DFT results

With DFT-r2SCAN, we obtain for trigonal Co3Zr2Sc (P-3m1, no. 164) a resistivity times mean free path along worst axis of 17.0 ×10⁻¹⁶ Ω m² and a spin polarisation of current of 54 %.
With r2SCAN+rVV10, we obtain for NiPtSe4 (P2/m) a resistivity times mean free path along worst axis of 30.9 ×10⁻¹⁶ Ω m² and a spin polarisation of current of 30 %.